GaAl2NAs2 (space group Imm2), (100) facet, 5.7 Å thick film by PET-OMAD-S (machine-learned potential) → γ_surf 0.8 J/m2